Simulation summary

- Ca3ZnGe3 (space group Imm2), spin-orbit: if heavy: r²SCAN phonon-limited resistivity at 300 K along the best direction in r2SCAN, with any correction for spin-orbit coupling 41.12 μΩ cm, ratio of the highest to the lowest resistivity by direction in r2SCAN, with any correction for spin-orbit coupling 7.07, phonon-limited resistivity at 77 K by Ziman's formula in r2SCAN, with any correction for spin-orbit coupling 11.63 μΩ cm, rise of the phonon-limited resistivity with temperature at 300 K in r2SCAN, with any correction for spin-orbit coupling 0.355 % per K, Drude lifetime of the electrons at 300 K in r2SCAN, with any correction for spin-orbit coupling 11.0 fs, plasma energy in r2SCAN, with any correction for spin-orbit coupling 2.59 eV
- Fe3Co4Al (space group Im-3m): r²SCAN share of the positive part of the expansion at 300 K that modes with a negative Grüneisen parameter cancel, by r2SCAN 0.00 %, mean linear thermal expansion at 300 K in the full quasi-harmonic approximation by r2SCAN 8.7 10⁻⁶/K
- Na3BaGe3 (space group P63/m): isotropic Eliashberg theory in PBEsol superconducting temperature by isotropic Eliashberg theory 0.0 K
- ThZn3 (space group P63/mmc): r²SCAN formation energy -0.28 eV/atom
- Cu2MgIn2S5 (space group Cm): r2SCAN's bands fitted to HSE06's (with spin-orbit coupling) band gap of the bands used, in HSE06 with spin-orbit coupling 1.26 eV
- CsSb2S4 (space group P-1): r2SCAN+rVV10 density 4.25 g/cm³, energy above competing phases -13 meV/atom, cohesive energy 3.32 eV/atom
- ZnSnF6 (space group R-3): r²SCAN lattice thermal conductivity in its best direction at 300 K by the Boltzmann equation in r2SCAN 6.62 W/(m K)
- Ta4Nb4W (space group I4/mmm): r²SCAN density 13.32 g/cm³, energy above competing phases 3 meV/atom, cohesive energy 7.27 eV/atom, states at Fermi level 1.13 per eV per atom